{"compound": "TiSi2O6 in the amorphous state", "system": "reaction Si-O + NH3 → Si-NH2 + H-O of one molecule with one Si-O bond, at one 1.61 Å bond picked as typical, with the attacked Si bonded to 4 O, and the leaving O to 2 Si at an angle of 134° to the bond", "method": "r2SCAN on r2SCAN+rVV10 geometries", "remark": "barely checked against measurements; a learned potential made the glass; other bonds change too; probably about 0.2 eV too low, to judge by coupled cluster on molecules; the search is unsure in glasses with a metal; includes the molecule's move from another atom, where it may react more easily; the attacked bond doesn't fully break", "activation energy relative to the molecule's lowest-energy state next to the bond [eV]": 2.79}
{"compound": "ZrSi2", "space_group": "Cmcm", "system": "Hf(Zr)", "method": "optB86b-vdW on r2SCAN geometries", "remark": "not checked against measurements", "dissolution energy of Hf with elemental bulk Hf and Zr as reference states [eV]": 0.31}
{"compound": "Ti", "space_group": "P6_3/mmc", "system": "suspended 0.79 nm diameter [0001]-oriented nanowire, 13 atoms per repeat", "method": "RPBE on rescaled r2SCAN geometries", "remark": "not checked against measurements; partly reconstructed from the ideal cut", "energy per atom relative to the bulk crystal at 0 K [eV per atom]": 1.085, "energy relative to bulk, normalised to the nominal surface area (T = 0 K) [J m⁻²]": 1.93}
{"compound": "CoSi2", "space_group": "Fm-3m", "system": "argon trapped by the cobalt vacancy, Ar next to 8 Si", "method": "r²SCAN", "net Bader charge of argon [e]": -0.22, "Bader atomic volume of argon [Å^3]": 17.0}